{"formula": "regular Al-O bond near the interface of Al2O3 on As-terminated In0.5Ga0.5As(001)", "case": "1.0 Å into the amorphous Al2O3 from interface 1, the upper As-terminated (001) face of In0.5Ga0.5As against Al2O3, total charge 0, reaction: Al-O + H2O → Al-OH + H-O", "xc": "RPBE", "remark": "one path at one site in one model; the bonds that change differ from those named; the reactants have a lower arrangement; not checked against measurements", "E_a (forward) [eV]": 0.89, "reaction energy, ΔE [eV]": -1.58}
{"formula": "Os", "sg": "P63/mmc", "case": "free-standing 0.87 nm diameter [10-10] nanowire, 20 atoms per repeat", "xc": "DFT (r2SCAN)", "remark": "magnetic here, unlike the bulk, perhaps spuriously; functionals differ widely on its moments", "N(E_F) [states/(eV atom)]": 0.921}
{"formula": "Si-I", "case": "oxygen interstitial neighboring an arsenic substitutional, charge +1, Cs symmetry, local vibrational mode: the 2nd highest of 2, mostly of atoms other than the defect's O", "xc": "PBEsol at r2SCAN's lattice", "harmonic vibrational frequency (64-site supercell, single k-point) [1/cm]": 618}
{"formula": "OH-covered a-SiO2 with 4.1 OH nm⁻²", "case": "reaction O-H* + SiMe3(OEt) → O-SiMe3* + EtOH (first ligand exchange), slab model with a 1.45 nm² lateral cell", "xc": "ωB97M-V//r2SCAN+rVV10 with a CCSD(T) cluster correction", "remark": "r2SCAN+rVV10 missed its lab check on barriers; one patch of a glass that a learned potential made", "surface reaction barrier from the adsorbed reactant, E_act [eV]": 1.32, "ΔE_TS with reactants at infinite separation as reference [eV]": 0.29, "ΔE‡_rev (adsorbed products) [eV]": 1.45}
{"formula": "hexagonal GaN", "case": "gallium vacancy neighboring boron on the gallium site, charge -1, spin 1, about C1 symmetry, nucleus: Ga with 4 N at 1.93 to 2.00 Å, 2.0 Å from the atom with the most spin", "xc": "r2SCAN on HSE06 geometries", "remark": "the isotropic part lacks core polarization; in a test radical the isotropic part was over 25% off the all-electron value", "isotropic hf interaction constant a of ⁶⁹Ga [MHz]": -49.5, "Ga-69 dipolar hyperfine constant A_dip (A∥ = A_iso + 2A_dip) [MHz]": 1.49}
{"formula": "neutral Se atom interacting with a neutral Au atom in vacuum", "case": "lowest state found, head-on (180° c.m. scattering), c.m. energies", "xc": "scalar-relativistic CCSD(T)", "remark": "not checked against measurements", "minimum approach distance at an energy of 1 eV [Å]": 1.853, "minimum approach distance at an energy of 3 eV [Å]": 1.773, "minimum approach distance at an energy of 10 eV [Å]": 1.617, "minimum approach distance at an energy of 30 eV [Å]": 1.416, "minimum approach distance at an energy of 100 eV [Å]": 1.166, "minimum approach distance at an energy of 300 eV [Å]": 0.936}
{"formula": "interstitial H in amorphous In-Zn-O with an In/Zn atomic ratio of 1/2", "case": "realization no. 7 of the 156-atom cell", "xc": "hybrid DFT (HSE06)", "remark": "a learned potential made the glass; the activation energy is too high, to judge by measurements; a lower path may be missing", "long-range diffusion barrier relative to the most stable site, q = +1 [eV]": 1.30}
{"formula": "amorphous In3GaZn2O8 capped with amorphous HfO2", "case": "model's 16 Hf atoms bonded to seven O in the amorphous HfO2 in a stack", "xc": "PBEsol on HSE06 geometries", "remark": "atoms' shifts narrowly missed their lab check; one small model of the interface; the frozen core made Hf's shifts 21% too large in test molecules", "site-averaged Hf 4f XPS binding energy shift from the mean peak position inside the amorphous HfO2 (initial-state approximation) [eV]": 0.11, "min. initial-state Hf 4f CLS (vs. a-HfO2 interior average) [eV]": -0.47, "highest initial-state contribution to the hafnium 4f binding-energy shift relative to the mean line inside the a-HfO2 [eV]": 0.44}
{"formula": "Y in place of Zr paired with a vacancy of O at the 180° domain wall on (010) in polar orthorhombic (Pca21) ZrO2", "case": "with the tetragonal pattern kept and the polar layers in register, charge +1, defect at (0, 0, 0) and (0.25, -0.25, -0.25) of the non-polar parent's cell, 3-fold O site, one defect per 54 Å² of wall", "xc": "r2SCAN on r2SCAN+rVV10 geometries", "remark": "not checked against measurements; uncorrected for its images' field, which can attract the wall; the defect changes its form as the wall passes", "absolute value of the defect energy difference between the two domains [eV]": 0.044}
{"formula": "ordered Hf0.5Zr0.5O2", "sg": "Pc, No. 7", "case": "iron on the hafnium site, atomically ordered alloy, global-minimum geometry for each charge state q", "xc": "hybrid DFT (HSE06)", "remark": "the supercell may bias an open shell's anisotropy; a doubtful electronic state; not checked against measurements", "ΔE_f (q = -2, E_F = E_VBM) at a hydrostatic volume change ΔV/V_0 = -1.5% [meV]": 75, "ΔE_f (q = -2, E_F = E_VBM) at a hydrostatic volume change ΔV/V_0 = +1.5% [meV]": -73, "change in defect formation energy at -2% biaxial strain in the (001) plane for charge state -2, with the Fermi level at the VBM [meV]": 28, "change in defect formation energy at +2% biaxial strain in the (001) plane for charge state -2, with the Fermi level at the VBM [meV]": -98, "change in defect formation energy at -1% strain under uniaxial stress along [100], charge state -2, Fermi level at the VBM [meV]": -34, "change in defect formation energy at +1% strain under uniaxial stress along [100], charge state -2, Fermi level at the VBM [meV]": 25}
{"formula": "R3m-structured InGaZnO4 with 7.7×10²⁰ Ge atoms per cubic centimeter in place of 6.25% of its Ga atoms", "case": "Ga and Zn on separate crystal planes, periodically arranged neutral dopants, cell fixed to the undoped r2SCAN one, spin-orbit interaction omitted", "xc": "LAK on r2SCAN geometries", "remark": "the same calculation in HSE06 missed its lab check", "calculated host band gap change from the same number of free electrons alone (jellium countercharge, no dopant atoms) [eV]": 0.010, "optical band gap widening (undoped host, same electron concentration, jellium background) [eV]": 0.990, "electron optical effective mass (undoped host, same electron concentration, jellium background) [m_e]": 0.393, "unscreened plasma frequency of the undoped host with the same number of electrons in a jellium background [eV]": 1.64}
{"formula": "intermediate in the aqueous oxidation of the Si-H bond of Si(OH)3-H by H2O2", "case": "3 further explicit waters, etchant at 1 mol/L, multistep oxidation; at this point: adduct", "xc": "ωB97M-V/SMD//B3LYP-D4", "Si-H Wiberg bond order (bond to the leaving group)": 0.81, "intrinsic atomic orbital (IAO) charge on the Si center [e]": 1.63, "IAO charge q(H) of the leaving atom [e]": -0.26}
{"formula": "gas-phase dissociative ionization e⁻ + Sb(OMe) → Sb + OCH3⁺ (rearranged) + 2 e⁻", "xc": "PBE0-D3(BJ)//ωB97X-D3(BJ)", "remark": "not checked against measurements", "thermochemical threshold at 0 K [eV]": 9.75}
{"formula": "the gas-phase reaction RhCl(PF3)2 → RhCl(PF3) + PF3", "xc": "ωB97M(2)//PBE0-D3(BJ)", "remark": "not checked against measurements; spin-orbit coupling is treated only roughly; a ground state's spin is unsure", "bond-breaking enthalpy at 298 K [kJ mol⁻¹]": 221.7}
{"formula": "hexagonal HfRuP", "xc": "RPBE", "remark": "not checked against measurements; the phonons aren't converged; the lattice has imaginary phonons at 295 K in one or more functionals", "product of bulk resistivity and electron mean free path for current along a, with constant mean free path [×10⁻¹⁶ Ω m²]": 35.3, "product of bulk resistivity and electron mean free path for current along c, with constant mean free path [×10⁻¹⁶ Ω m²]": 7.76, "direction-averaged ρ₀λ product (constant mean free path approximation) [×10⁻¹⁶ Ω m²]": 16.2}
{"formula": "reaction of H3O⁺(aq) with the SiCN model cluster Si(CH3)(OH)2-NHSiH3 that hydrolyzes the Si–N bond", "case": "3 added explicit waters, c(etchant) = 1 mol/L, along the associative path", "xc": "ωB97M-V/SMD//B3LYP-D4", "remark": "this method missed its lab check", "electronic energy change on forming the reactant complex from the isolated reactants [kJ mol⁻¹]": -58.9, "electronic energy ΔE of the first TS (formation of the silicon-oxygen bond) with the isolated reactants as zero [kJ mol⁻¹]": -39.4, "ΔE_elec of the intermediate (adduct) vs. separated reactants [kJ mol⁻¹]": -55.9, "electronic energy of TS2 (Si-N bond cleavage and H transfer) relative to the separated reactants [kJ mol⁻¹]": -37.2, "electronic energy of the exit-channel complex relative to the separated-reactant asymptote [kJ mol⁻¹]": -105.5}